Q: What does r2SCAN give for the (11-20) surface of Er3Si5 (P-62m)?
A: The E_surf is 1.09 J m⁻².

Task: estimate the r2SCAN result for zirconium nitride fluoride (ZrNF) (R-3m).
Answer: crystallographic density Dx 5.83 g/cc, formation energy with respect to competing phases 40 meV per atom and atomization energy per atom 6.58 eV atom⁻¹

Q: What does r²SCAN+rVV10 give for Sc2RuCu (P4/mmm)?
A: The net magnetic moment μ is 0.00 μB per atom.

Task: estimate the r²SCAN+rVV10 result for Li2NbOF5 (Cm).
Answer: net magnetic moment μ 0.00 μB per atom

Q: What does r2SCAN give for the (20-1) surface of Cu5Sn2Te7 (C2)?
A: The electron work function is 4.93 eV.

Task: estimate the r2SCAN result for Ba4Cr2WMoO12 (R-3m) (remark: the magnetic order is undecided).
Answer: largest atomic magnetic moment 2.23 μB, μ_0M_s 0.18 T and spin polarization ratio at the Fermi energy (absolute value) 100 %

Q: What does r2SCAN give for Ti5Ir (Cmmm) (remark: 48% if the elements aren't told apart)?
A: The surface area fraction of the dominant form on the equilibrium crystal shape is 37.2 %.

Q: What does r²SCAN+rVV10 give for CsNaSe (P4/nmm)?
A: The minimum site-exchange energy of two unlike atoms is 1.83 eV.

Task: estimate the DD-r²SCANH result for HoTa3O9 (P21/m) (remark: 4f levels left out).
Answer: computed VBM–CBM gap 5.64 eV

Q: What does G₀W₀@r²SCAN (with r²SCAN's spin-orbit coupling added) give for indium niobate (InNbO4) (C2/m)?
A: The computed Eg^dir (G0W0+SOC) is 5.86 eV and the computed minimum direct gap minus fundamental gap from G0W0 with spin-orbit coupling is 0.31 eV.

Q: What does r²SCAN+rVV10 give for the (02-21) surface of Ra4CoO6 (R-3c) (no spin)?
A: The E_surf is 0.77 J m⁻².

Task: estimate the an optimally tuned hybrid with spin-orbit coupling result for hafnium diselenide (HfSe2) (R-3m).
Answer: computed VBM–CBM gap 1.23 eV
When HfSe2 (1T) is measured, the band gap is 1.1 eV (indirect).

Q: What does r2SCAN give for HgZn3Se4 (P-43m)?
A: The crystallographic density Dx is 6.09 g/cc, the formation energy with respect to competing phases is 17 meV per atom and the atomization energy per atom is 2.56 eV atom⁻¹.

Q: What does RPBE give for Ti5Sn3 (P63/mcm)?
A: The E_ads(H) from RPBE is -1.19 eV.

Q: What does HSE06 give for AuGa26As27 (F-43m)?
A: The computed VBM–CBM gap is 0.00 eV.

Task: estimate the HSE06+D3 result for Pb4SnTeS4 (R3m).
Answer: heat of formation -0.52 eV atom⁻¹